First-principles data

rhombohedral In2Pd3PCl (R3m, no. 160), neutral vacant Cl site (Va(Cl)), 28-atom simulation cell by PBEsol -> mean outward NN displacement Δr around the defect -0.079 Å, largest host-atom relaxation distance 0.127 Å
hexagonal MgRbF3 (P63/mmc, no. 194), neutral vacant Rb site (Va(Rb)) (site 1 of 2), 30-atom simulation cell by PBEsol -> mean outward NN displacement Δr around the defect 0.030 Å, largest host-atom relaxation distance 0.068 Å
rhombohedral BiSbSTe2 (R3m, no. 160), neutral antisite Sb on the S sublattice (Sb(S)), 35-atom simulation cell by PBE+D3(BJ) -> mean outward NN displacement Δr around the defect 0.098 Å, largest host-atom relaxation distance 0.155 Å
hexagonal Na6GeSe (P-6m2, no. 187), neutral vacant Na site (Va(Na)) (3-fold site), 24-atom simulation cell by PBEsol -> mean outward NN displacement Δr around the defect -0.100 Å, largest host-atom relaxation distance 0.715 Å
monoclinic ordered Ta0.5Nb0.5Ru3 (C2/m, no. 12), neutral vacant Ru site (Va(Ru)) (next to 1 Nb, 8 Ru and 3 Ta), 32-atom simulation cell by r²SCAN -> mean outward NN displacement Δr around the defect -0.017 Å, largest host-atom relaxation distance 0.094 Å
monoclinic Ga4In3As7 (Cm, no. 8), neutral antisite Ga on the In sublattice (Ga(In)) (site 2 of 3), 42-atom simulation cell by PBE -> mean outward NN displacement Δr around the defect -0.135 Å, largest host-atom relaxation distance 0.155 Å
rhombohedral Ga2BiLaO6 (R3, no. 146), neutral vacant Ga site (Va(Ga)) (site 1 of 2), 30-atom simulation cell by PBE -> mean outward NN displacement Δr around the defect 0.191 Å, largest host-atom relaxation distance 0.353 Å
trigonal NbSi2 (P3212, no. 153), neutral vacant Nb site (Va(Nb)), 27-atom simulation cell by PBE -> mean outward NN displacement Δr around the defect -0.062 Å, largest host-atom relaxation distance 0.156 Å
rhombohedral Al2GaInO6 (R3, no. 146), neutral vacant O site (Va(O)) (site 2 of 2), 40-atom simulation cell by PBEsol -> mean outward NN displacement Δr around the defect 0.000 Å, largest host-atom relaxation distance 0.302 Å
tetragonal ordered Ta0.5Nb0.5C (P4/mmm, no. 123), neutral vacant Nb site (Va(Nb)), 32-atom simulation cell by r²SCAN -> mean outward NN displacement Δr around the defect 0.013 Å, largest host-atom relaxation distance 0.072 Å
rutile CrO2 (P42/mnm), neutral O vacancy, 24-atom cell by r²SCAN -> mean outward NN displacement Δr around the defect 0.201 Å, largest host-atom relaxation distance 0.297 Å
trigonal Al4PAs2Sb (P3m1, no. 156), neutral vacant Al site (Va(Al)) (next to 4 As), 32-atom simulation cell by r²SCAN -> mean outward NN displacement Δr around the defect -0.082 Å, largest host-atom relaxation distance 0.137 Å
monoclinic ordered Hf0.5Zr0.5S2 (P2/m, no. 10), neutral antisite Zr on the Hf sublattice (Zr(Hf)), 24-atom simulation cell by r²SCAN+D3(BJ) -> mean outward NN displacement Δr around the defect 0.024 Å, largest host-atom relaxation distance 0.025 Å
hexagonal WSeS (P-6m2, no. 187), neutral vacant S site (Va(S)) (site 2 of 2), 36-atom simulation cell by r²SCAN+D3(BJ) -> mean outward NN displacement Δr around the defect -0.029 Å, largest host-atom relaxation distance 0.053 Å
tetragonal IrWO6 (P4/mmm, no. 123), neutral vacant O site (Va(O)) (next to 2 Ir), 32-atom simulation cell by r²SCAN -> mean outward NN displacement Δr around the defect 0.176 Å, largest host-atom relaxation distance 0.176 Å
alpha-Ti3C2Si, neutral vacant C site (Va(C)), 48-atom simulation cell by PBEsol -> mean outward NN displacement Δr around the defect 0.058 Å, largest host-atom relaxation distance 0.067 Å